First-principles data

Formula, Symmetry, Method, Result
PtSn4-type Sn4Ir, -, r²SCAN, flat-surface solar absorptance 40 %; −Re(ε)/Im(ε) at a wavelength of 633 nm 0.00; reflectivity R(λ = 633 nm) 56 %; daylight transmittance at a film thickness of 10 nm 15 %; variation of reflectance R with polarisation at 633 nm 3 points; ⟨ε2^inter⟩ (λ = 800–2500 nm) 37.3
Th2BaSe4S2, Immm, r2SCAN+rVV10, flat-surface solar absorptance 62 %; −Re(ε)/Im(ε) at a wavelength of 633 nm 0.00; reflectivity R(λ = 633 nm) 39 %
SnCd3Li2Sb4, P4/mmm, r²SCAN, flat-surface solar absorptance 13 %; −Re(ε)/Im(ε) at a wavelength of 633 nm 2.21; reflectivity R(λ = 633 nm) 87 %; daylight transmittance at a film thickness of 10 nm 21 %; variation of reflectance R with polarisation at 633 nm 10 points; second-largest principal plasma energy ħω_p as a fraction of the largest 1
PdNiNb6, Pm-3, r2SCAN+rVV10, flat-surface solar absorptance 30 %; −Re(ε)/Im(ε) at a wavelength of 633 nm 0.25; reflectivity R(λ = 633 nm) 68 %; daylight transmittance at a film thickness of 10 nm 12 %; variation of reflectance R with polarisation at 633 nm 0 points; ⟨ε2^inter⟩ (λ = 800–2500 nm) 79.5
ZnPd3Sb8, R-3, r²SCAN, flat-surface solar absorptance 37 %; −Re(ε)/Im(ε) at a wavelength of 633 nm 0.00; reflectivity R(λ = 633 nm) 61 %; daylight transmittance at a film thickness of 10 nm 13 %
NiTaP, Pnma, r²SCAN, flat-surface solar absorptance 46 %; −Re(ε)/Im(ε) at a wavelength of 633 nm 0.00; reflectivity R(λ = 633 nm) 49 %; daylight transmittance at a film thickness of 10 nm 25 %; variation of reflectance R with polarisation at 633 nm 2 points; second-largest principal plasma energy ħω_p as a fraction of the largest 0.98
BaInGa, C2/m, r²SCAN, flat-surface solar absorptance 43 %; −Re(ε)/Im(ε) at a wavelength of 532 nm 0.09; reflectivity R(λ = 532 nm) 59 %; daylight transmittance at a film thickness of 10 nm 16 %; variation of reflectance R with polarisation at 532 nm 3 points
TlTe2, P-3m1, r2SCAN+rVV10, flat-surface solar absorptance 14 %; −Re(ε)/Im(ε) at a wavelength of 532 nm 3.95; reflectivity R(λ = 532 nm) 90 %; daylight transmittance at a film thickness of 10 nm 29 %
ThSbTe2, Amm2, r²SCAN, flat-surface solar absorptance 47 %; −Re(ε)/Im(ε) at a wavelength of 633 nm 0.00; reflectivity R(λ = 633 nm) 45 %; daylight transmittance at a film thickness of 10 nm 38 %
Sn2BiTe2, R3m, r²SCAN, flat-surface solar absorptance 26 %; −Re(ε)/Im(ε) at a wavelength of 532 nm 0.46; reflectivity R(λ = 532 nm) 61 %; daylight transmittance at a film thickness of 10 nm 28 %
ZrMoP2, Imm2, r²SCAN, flat-surface solar absorptance 51 %; −Re(ε)/Im(ε) at a wavelength of 633 nm 0.00; reflectivity R(λ = 633 nm) 51 %; daylight transmittance at a film thickness of 10 nm 19 %; variation of reflectance R with polarisation at 633 nm 4 points; ⟨ε2^inter⟩ (λ = 800–2500 nm) 21.4
Sn4Mo3Y2, P2_1/c, r²SCAN, flat-surface solar absorptance 49 %; −Re(ε)/Im(ε) at a wavelength of 250 nm 0.00; reflectivity R(λ = 250 nm) 41 %; daylight transmittance at a film thickness of 10 nm 24 %; variation of reflectance R with polarisation at 250 nm 2 points; second-largest principal plasma energy ħω_p as a fraction of the largest 0.93
AuSr2Si3, Fmmm, r²SCAN, flat-surface solar absorptance 59 %; −Re(ε)/Im(ε) at a wavelength of 250 nm 0.20; reflectivity R(λ = 250 nm) 46 %; daylight transmittance at a film thickness of 10 nm 26 %
Tl3MgCa2, P-3m1, r²SCAN, flat-surface solar absorptance 22 %; −Re(ε)/Im(ε) at a wavelength of 250 nm 1.14; reflectivity R(λ = 250 nm) 58 %; daylight transmittance at a film thickness of 10 nm 45 %
Co2BaP2, I4/mmm, r²SCAN, flat-surface solar absorptance 52 %; −Re(ε)/Im(ε) at a wavelength of 800 nm 0.20; reflectivity R(λ = 800 nm) 51 %; daylight transmittance at a film thickness of 10 nm 42 %; variation of reflectance R with polarisation at 800 nm 1 points
IrB, P-6m2, r²SCAN, flat-surface solar absorptance 44 %; −Re(ε)/Im(ε) at a wavelength of 633 nm 0.00; reflectivity R(λ = 633 nm) 53 %; daylight transmittance at a film thickness of 10 nm 30 %; variation of reflectance R with polarisation at 633 nm 25 points; ⟨ε2^inter⟩ (λ = 800–2500 nm) 32.4